DFT results

Au$_{2}$GeSb (R$\bar{3}$m, rhombohedral), (11$\bar{2}$0) face, 7.9 Å film; HISS; electronic DOS in a window of about ±0.2 eV centered on the Fermi energy: 0.361 states/eV per atom
SrAg$_{2}$GaSn (Imm2, orthorhombic), (010) face, 4.5 Å film; PBEsol; surface energy per unit area: 0.86 J/m2
O′3-type Na$_{3}$SbCo$_{2}$O$_{6}$, (010) face, 4.5 Å film; r²SCAN (remark: doubtful: the run may have ended in a false, metastable or unconverged electronic or spin state); ionisation energy: 3.72 eV
NbRuPt$_{2}$ (P4/mmm, tetragonal); PBEsol; c$_{33}$: 458.8 GPa; c$_{44}$: 191.6 GPa; Hill-averaged Poisson ratio: 0.273
UAs (Pm-3m), neutral U vacancy, 32-atom cell, As-rich; PBEsol; energy of formation: -0.44 eV
RuIr$_{5}$ (Cmmm, orthorhombic), (100) face, 3.8 Å film; HSE06; calculated band gap: 0.00 eV
WMo$_{3}$Se$_{3}$Te$_{5}$ (P1, triclinic), neutral Te-site vacancy (V$_{Te}$) (site 5 of 5), 24-atom cell; r²SCAN+rVV10; mean radial displacement of the defect's first coordination shell (positive outward): -0.067 Å; maximum atomic displacement in the host lattice: 0.113 Å
Fe$_{3}$Co$_{4}$, thin film exposing the (001) face, about 10 Å thick ({100} on the underlying cubic axes), with Mn for the outermost Co; HSE06; calculated band gap: 0.00 eV